| compound | symmetry | theory | formation energy [eV per atom] |
|---|---|---|---|
| Rb2BaOTe | P212121 | HSE06+D3 | -1.7 |
| Cu6GaGe | Pmm2 | r2SCAN meta-GGA | 0.0 |
| CuMg4O5 | C2 | r²SCAN+U | -2.6 |
| CsCuThTe3 | Cmcm | r²SCAN+rVV10 | -1.2 |